At the optB86b-vdW level, R-stacked bilayer WSe2 sliding from the AbA BcB to the AbA CaC configuration (out-of-plane pressure of 0.5 GPa, stacking labeled bottom to top, anions in uppercase) (remark: not checked against measurements) shows a lattice constant (fixed at the lone layer's) of 3.297 Å, a change in the electrostatic potential step (vacuum above minus below) of 115.7 mV, a switchable 2D polarization (half the magnitude of the change in the vertical dipole per area) of 0.512 pC/m, a 2D elastic constant C11 of one layer of 125.7 N/m and a 2D elastic constant C12 of one layer of 22.8 N/m.
According to optB86b-vdW, R-stacked bilayer MoS2 sliding from the AbA BcB to the AbA CaC configuration (biaxial strain ε = -2%, site order: bottom to top, uppercase = anion) (remark: not checked against measurements) has a lattice constant (fixed at the lone layer's with this strain) of 3.098 Å, a change in the electrostatic potential step (vacuum above minus below) of 104.0 mV, a switchable 2D polarization (half the magnitude of the change in the vertical dipole per area) of 0.461 pC/m, a 2D elastic constant C11 of one layer of 160.6 N/m and a 2D elastic constant C12 of one layer of 36.4 N/m.
At the r2SCAN+rVV10 level, a 0°-aligned BN bilayer undergoing interlayer slip from Ab-Bc to Ab-Ca stacking (biaxial strain ε = -2%, site order: bottom to top, uppercase = anion) (remark: not checked against measurements) shows a lattice constant (fixed at the lone layer's with this strain) of 2.448 Å, a change in the electrostatic potential step (vacuum above minus below) of -208.4 mV, a switchable 2D polarization (half the magnitude of the change in the vertical dipole per area) of 0.923 pC/m, an interlayer binding energy of 20.32 meV/Å², a sliding barrier of 4.16 meV per unit cell and a sliding barrier per area of 0.801 meV/Å².
According to r2SCAN+rVV10, a parallel InSe bilayer along the AbbA BccB → AbbA CaaC sliding path (out-of-plane pressure of 1 GPa, stacking labeled bottom to top, anions in uppercase) (remark: not checked against measurements) has a lattice constant (fixed at the lone layer's) of 4.005 Å, a change in the electrostatic potential step (vacuum above minus below) of 7.0 mV, a switchable 2D polarization (half the magnitude of the change in the vertical dipole per area) of 0.031 pC/m, a sliding barrier of 30.34 meV per unit cell, a sliding barrier per area of 2.184 meV/Å² and a peak interlayer shear stress of 473 MPa.
At the DFT (LDA) level, 4-layer WS2 with AbA BcB CaC BcB stacking (bottom-up stacking notation, uppercase anions) (remark: not checked against measurements) shows a lattice constant (fixed at the lone layer's) of 3.131 Å, an electrostatic potential step (vacuum above minus below) of -78.9 mV and an out-of-plane 2D polarization (positive upward) of -0.699 pC/m.
According to DFT (LDA), monolayer In2Se3 with the α-In2Se3-type structure (biaxial strain of +2%, optimized from a polar starting geometry, lower metal four-coordinate and upper metal six-coordinate) (remark: not checked against measurements) has a lattice constant of 4.064 Å, a thickness between its outer atomic planes of 6.59 Å, a height of the middle anion above the metals' mean of 0.442 Å, an out-of-plane 2D polarization (positive upward) of -10.92 pC/m, an electrostatic potential step (vacuum above minus below) of -1.233 V and a mean in-plane 2D stress (positive if tensile) of 1.85 N/m.